Calculated properties

We ran DFT-r2SCAN on an O atom (bonded to 4 In at 2.15 to 2.30 Å) in amorphous InZnO_x (In/Zn = 2/1) (defect-free, quenched sample 8) (remark: such values missed their lab check; a learned potential made the glass; the sign means little, as η is near 1) and found that its ¹⁷O C_Q is -2.19 MHz and its asymmetry parameter of the nuclear quadrupole interaction is 0.94.

We ran LAK on r2SCAN geometries on an O atom (bonded to 1 Ga and 3 Zn; 3.26 Å from the defect) at interstitial H (charge +1; as a hydroxyl; nearest metals Ga at 2.4 Å, Zn at 2.4 Å, Ga at 3.0 Å, Zn at 3.1 Å and Zn at 3.5 Å) in amorphous GaZnO_x (Ga/Zn = 1/1) (remark: such values missed their lab check; a learned potential made the glass; the sign means little, as η is near 1) and found that its ¹⁷O C_Q is -2.50 MHz.

When an O atom (bonded to 2 In and 1 Zn; to 3 In and 1 Zn without the defect; 2.91 Å from the defect) at an O vacancy holding two H (charge +2; as one H on metal and a hydroxyl; the missing O was bonded to 1 In and 3 Zn; nearest metals In at 1.9 Å, Zn at 2.2 Å, Zn at 2.2 Å, Zn at 2.3 Å and In at 3.3 Å) in amorphous InZnO_x (In/Zn = 1/3) is calculated with LAK on r2SCAN geometries (remark: such values missed their lab check; a learned potential made the glass), the ¹⁷O C_Q is -2.26 MHz.

We ran DFT-r2SCAN on an O atom (bonded to 1 Ga and 2 Zn; 2.39 Å from the defect) at an O vacancy holding one H (charge -1; as H on metal; the missing O was bonded to 2 Ga and 2 Zn; nearest metals Ga at 1.6 Å, Ga at 2.1 Å, Zn at 2.4 Å, Zn at 3.3 Å and Zn at 3.4 Å) in amorphous Ga-Zn oxide (Ga:Zn = 2:1) (remark: such values missed their lab check; a learned potential made the glass; metals trap two of the electrons; includes a lasting rearrangement of the glass) and found that its ¹⁷O C_Q is 6.15 MHz and its asymmetry parameter of the nuclear quadrupole interaction is 0.40.

We ran DFT-r2SCAN on an O atom (bonded to 2 In and 2 Ga at 1.94 to 2.23 Å) in amorphous InGaO_x (In/Ga = 1/2) (defect-free, quenched sample 4) (remark: such values missed their lab check; a learned potential made the glass) and found that its ¹⁷O C_Q is -2.85 MHz and its asymmetry parameter of the nuclear quadrupole interaction is 0.36.

We ran DFT-r2SCAN on an O atom (bonded to 3 In and 1 Ga; to 2 In and 1 Ga without the defect; 3.59 Å from the defect) at an O vacancy (charge 0; the missing O was bonded to 2 In, 1 Ga and 1 Zn; nearest metals Zn at 1.7 Å, In at 2.1 Å, In at 2.1 Å, Ga at 2.5 Å and In at 3.3 Å) in In-Ga-Zn oxide (amorphous, 1:2:1 metal atomic ratio) (remark: such values missed their lab check; a learned potential made the glass) and found that its ¹⁷O C_Q is -2.78 MHz and its asymmetry parameter of the nuclear quadrupole interaction is 0.55.

We ran LAK on r2SCAN geometries on an O atom (bonded to 4 In; to 3 In without the defect; 3.57 Å from the defect) at interstitial H (charge -1; as H on metal; nearest metals In at 1.8 Å, In at 2.1 Å, In at 2.3 Å, In at 2.8 Å and In at 3.5 Å) in amorphous InGaO_x (In/Ga = 3/1) (remark: such values missed their lab check; a learned potential made the glass; usually not the lowest form at this charge) and found that its ¹⁷O C_Q is 2.48 MHz.

We ran LAK on r2SCAN geometries on an O atom (bonded to 2 In and 2 Zn; 3.28 Å from the defect) at an O vacancy (charge 0; the missing O was bonded to 2 In and 2 Zn; nearest metals Zn at 1.7 Å, In at 1.9 Å, In at 2.3 Å, Zn at 2.3 Å and Zn at 2.9 Å) in amorphous In-Zn oxide (In:Zn = 1:5) (remark: such values missed their lab check; a learned potential made the glass; it may ionize in a larger cell) and found that its ¹⁷O C_Q is -2.61 MHz.

We ran DFT-r2SCAN on an O atom (bonded to 1 In and 3 Zn; 4.00 Å from the defect) at interstitial H (charge +1; as a hydroxyl; nearest metals Zn at 2.3 Å, Zn at 2.4 Å, Zn at 2.5 Å, In at 2.6 Å and Zn at 2.7 Å) in amorphous In-Zn oxide (In:Zn = 1:2) (remark: such values missed their lab check; a learned potential made the glass; includes a lasting rearrangement of the glass) and found that its ¹⁷O C_Q is 0.77 MHz and its asymmetry parameter of the nuclear quadrupole interaction is 0.66.

We ran LAK on r2SCAN geometries on an O atom (bonded to 2 In and 2 Zn; 3.23 Å from the defect) at an O vacancy holding two H (charge +2; as one H on metal and a hydroxyl; the missing O was bonded to 3 In and 1 Zn; nearest metals In at 2.2 Å, In at 2.4 Å, Zn at 2.5 Å, In at 3.1 Å and In at 3.2 Å) in amorphous In-Ga-Zn oxide (In:Ga:Zn = 1:3:6) (remark: such values missed their lab check; a learned potential made the glass) and found that its ¹⁷O C_Q is -2.37 MHz.

We ran HSE06 on r2SCAN geometries on an O atom (bonded to 3 In at 2.05 to 2.17 Å) in amorphous form of In2O3 (defect-free, quenched sample 5) (remark: such values missed their lab check; a learned potential made the glass) and found that its ¹⁷O C_Q is 5.64 MHz.

When an O atom (bonded to 3 In and 1 Zn at 2.01 to 2.55 Å) in amorphous In-Ga-Zn oxide (In:Ga:Zn = 5:1:6) (defect-free, quenched sample 6) is calculated with HSE06 on r2SCAN geometries (remark: such values missed their lab check; a learned potential made the glass), the ¹⁷O C_Q is 1.05 MHz.

We ran DFT-r2SCAN on an O atom (bonded to 2 In and 2 Zn; 3.13 Å from the defect) at interstitial H (charge -1; as H on metal; nearest metals Zn at 1.7 Å, In at 1.9 Å, In at 2.3 Å, In at 3.1 Å and In at 3.4 Å) in amorphous InZnO_x (In/Zn = 5/1) (remark: such values missed their lab check; a learned potential made the glass; usually not the lowest form at this charge) and found that its ¹⁷O C_Q is -3.15 MHz and its asymmetry parameter of the nuclear quadrupole interaction is 0.71.

We ran DFT-r2SCAN on an O atom (bonded to 3 Ga and 1 Zn; to 3 Ga without the defect; 3.20 Å from the defect) at an O vacancy holding two H (charge +2; as one H on metal and a hydroxyl; the missing O was bonded to 1 In, 1 Ga and 1 Zn; nearest metals Ga at 2.1 Å, Zn at 2.2 Å, In at 2.7 Å, Ga at 2.8 Å and Zn at 3.1 Å) in In-Ga-Zn oxide (amorphous, 1:4:1 metal atomic ratio) (remark: such values missed their lab check; a learned potential made the glass) and found that its ¹⁷O C_Q is -2.69 MHz and its asymmetry parameter of the nuclear quadrupole interaction is 0.78.

We ran DFT-r2SCAN on an O atom (neighbours Ga at 1.80 Å (which has 4 O), Ga at 1.92 Å (4 O), In at 2.21 Å (6 O); 3.4 Å from the defect) at an O vacancy holding one H (charge +1; as H on metal; the missing O was bonded to 1 In and 2 Ga; nearest metals Ga at 1.6 Å, In at 2.5 Å, Ga at 2.8 Å, Ga at 2.8 Å and In at 3.2 Å) in In-Ga-Zn oxide (amorphous, 2:3:1 metal atomic ratio) (remark: such values missed their lab check; a learned potential made the glass; includes a lasting rearrangement of the glass; the sign means little, as η is near 1) and found that its ¹⁷O C_Q is 5.87 MHz and its asymmetry parameter of the nuclear quadrupole interaction is 0.98.

When an O atom (bonded to 2 In and 1 Zn; 3.20 Å from the defect) at interstitial H (charge +1; as a hydroxyl; nearest metals Zn at 2.2 Å, Zn at 2.4 Å, Zn at 2.4 Å, Zn at 2.5 Å and Zn at 3.2 Å) in amorphous In-Ga-Zn oxide (In:Ga:Zn = 2:1:3) is calculated with HSE06 on r2SCAN geometries (remark: such values missed their lab check; a learned potential made the glass; includes a lasting rearrangement of the glass), the ¹⁷O C_Q is 4.09 MHz.